{"compound": "Cs2Rb2HgSb2", "space_group": "R-3m, No. 166", "system": "+1% (0001) biaxial strain", "method": "HSE", "calculated band gap [eV]": 1.24}
{"compound": "SrPtPb", "space_group": "P63/mmc, No. 194", "method": "GGA-PBEsol", "remark": "doubtful: it relaxed to a cell whose proportions differ from the given one's by over 8%", "calculated band gap [eV]": 0.00}
{"compound": "MoIr3", "space_group": "Cmcm, No. 63", "method": "HISS", "calculated band gap [eV]": 0.00}
{"compound": "Ni2AuAgIn2", "space_group": "Amm2", "method": "HSE", "calculated band gap [eV]": 0.00}
{"compound": "ZrSnSSe3", "space_group": "Cm, No. 8", "system": "ε_biax = +1.6% in the (100) plane, all other strains zero", "method": "HSE06+D3(BJ)", "remark": "doubtful", "calculated band gap [eV]": 0.29}
{"compound": "cubic PTO", "method": "HSE", "calculated band gap [eV]": 2.74}
{"compound": "TiSSe", "space_group": "I212121, No. 24", "method": "GFN1-xTB (tight binding)", "remark": "doubtful: it relaxed to a cell whose proportions differ from the given one's by over 8%", "calculated band gap [eV]": 0.91}
{"compound": "In2HfSiO7", "space_group": "Cm", "system": "+0.8% uniaxial strain along [001]", "method": "evGW@r²SCAN", "calculated band gap [eV]": 5.50}
{"compound": "SnBi2PbO6", "space_group": "R3, No. 146", "method": "r²SCAN", "calculated band gap [eV]": 2.36}
{"compound": "Al5As4Sb", "space_group": "I-4, No. 82", "system": "uniaxial [001] strain of +2.25%", "method": "HSE", "calculated band gap [eV]": 1.90}
{"compound": "PbHg2ZnSe4", "space_group": "R3m, No. 160", "system": "constrained to the PbHg2ZnS4 lattice", "method": "rev-vdW-DF2+U", "calculated band gap [eV]": 0.38}
{"compound": "silver metaphosphate", "space_group": "R-3, No. 148", "method": "HSE", "calculated band gap [eV]": 2.87}
{"compound": "SrPS4", "space_group": "P-1", "method": "GW (G0W0 from r²SCAN)", "calculated band gap [eV]": 3.62}
{"compound": "Bi2Si3O9", "space_group": "P63/m, No. 176", "system": "uniaxial strain ∥ [1-100]: +2.4%, transverse dimensions constant", "method": "r²SCAN", "calculated band gap [eV]": 4.25}
{"compound": "TiNb6Ga", "space_group": "Amm2, No. 38", "method": "GGA-PBEsol", "calculated band gap [eV]": 0.00}
{"compound": "Li2CdSiS2Se2", "space_group": "Cc, No. 9", "system": "ε_biax = +1.5% in the (001) plane, all other strains zero", "method": "HSE", "calculated band gap [eV]": 2.90}